{"compound": "CH3C adsorbed on Mo(110)", "method": "RPBE//rev-vdW-DF2", "remark": "the same calculation in rev-vdW-DF2 missed its lab check", "ΔE_f [CH4(g)/H2(g) reference] [eV]": 1.35}
{"compound": "CH2NCH adsorbed on the Al-terminated θ-CuAl2(001) surface", "method": "optB88-vdW//rev-vdW-DF2", "remark": "the same calculation in rev-vdW-DF2 missed its lab check", "formation energy taking CH4(g), NH3(g) and H2(g) as reference states [eV]": 1.91}
{"compound": "Al(N(CH3)2)2 adsorbed on Al/Sc-terminated Al3Sc(111)", "method": "optB88-vdW//rev-vdW-DF2", "remark": "the same calculation in rev-vdW-DF2 missed its lab check", "formation energy relative to Al(s), CH4(g), NH3(g) and H2(g) [eV]": 1.57}
{"compound": "F at an interstitial site in amorphous In-Ga-Zn oxide (In:Ga:Zn = 5:1:6 at. ratio)", "system": "site occupied as fluoride at defect charge -1, F sitting 1.98 and 2.29 Å from two Zn cations and 2.14 Å from one In, electron chemical potential at the CBM, ½F2 reference state", "method": "HISS", "remark": "a learned potential made the glass; not checked against measurements; one site in one model", "E_form, charge state -1 [eV]": -4.28}
{"compound": "Co(tmeda)(C2H4) adsorbed on Co(0001)", "system": "tmeda: tetramethylethylenediamine", "method": "RPBE//rev-vdW-DF2", "remark": "the same calculation in rev-vdW-DF2 missed its lab check", "formation energy relative to Co(s), CH4(g), NH3(g) and H2(g) [eV]": 10.14}
{"compound": "interstitial N2 molecule in InGaZnO4 (amorphous, 3 K/ps cooling)", "system": "void-adjacent site where it sits as molecular N2 in charge state 0, neither N bonded to a metal, E_F at the CBM, relative to N2 gas", "method": "HSE06", "remark": "a learned potential made the glass; not checked against measurements; without dispersion; one site in one model; includes a lasting rearrangement of the glass", "E_form, charge state 0 [eV]": 0.93}
{"compound": "NH adsorbed at the Al-terminated γ-TiAl(110) surface", "method": "rev-vdW-DF2", "remark": "this method missed its lab check", "ΔE_f [NH3(g)/H2(g) reference] [eV]": -1.08}
{"compound": "adsorbed CCHCHC(CC)CC on Ru(10-11)", "method": "RPBE//rev-vdW-DF2", "remark": "the same calculation in rev-vdW-DF2 missed its lab check", "ΔE_f [CH4(g)/H2(g) reference] [eV]": 11.01}
{"compound": "V_O+2H complex in a-GaZnO (Ga:Zn = 2:1)", "system": "average for 3 sites, each surrounded by 2 Ga and 1 Zn, Fermi energy at the conduction band edge, chemical potentials set by ½O2 and ½H2", "method": "HSE06", "remark": "a learned potential made the glass; not checked against measurements", "E_form, charge state 0 [eV]": 4.09}
{"compound": "adsorbed P2 on Ir(111)", "method": "r²SCAN+rVV10//rev-vdW-DF2", "remark": "the same calculation in rev-vdW-DF2 missed its lab check", "ΔE_f [PH3(g)/H2(g) reference] [eV]": -3.80}
{"compound": "N on O's site in amorphous In-Ga-Zn oxide (In:Ga:Zn = 2:1:2)", "system": "at an O site originally bonded to Ga at 1.90 Å, Zn at 2.05 Å, Zn at 2.05 Å, Zn at 2.05 Å, Fermi level at the conduction band minimum, against ½N2 and ½O2", "method": "r2SCAN", "remark": "a learned potential made the glass; not checked against measurements, and a related check on crystals missed; a single hole may be bound too weakly; one site in one model", "E_form, charge state 0 [eV]": 4.41}
{"compound": "OH adsorbed on C54-TiSi2(111) with Si termination", "method": "r²SCAN+rVV10//rev-vdW-DF2", "remark": "the same calculation in rev-vdW-DF2 missed its lab check", "ΔE_f [H2O(g)/H2(g) reference] [eV]": -0.92}